Computed values

Calculations on MoCoCaSrO6 (P4/n) with DFT-HSE06 yield a total magnetic moment per atom of 0.30 μB/atom.
With PET-OMat-S (machine-learned potential), we obtain for SrRuO3 (I4/mcm) (-1.2% biaxial strain in the (100) plane) an energy relative to the unstrained structure of 2.866 meV/atom and an avg. in-plane stress (+ = tension) of -3.111 GPa.
With DFT-r2SCAN, we obtain for GaBa3O4F (I4/mcm) a cell volume per atom of 17.0 Å^3/atom.
With PET-OMAD-S (machine-learned potential), we obtain for Pb2SiGe2 (Cm) (remark: without LO-TO splitting) an ω_max(Γ) of 343 1/cm.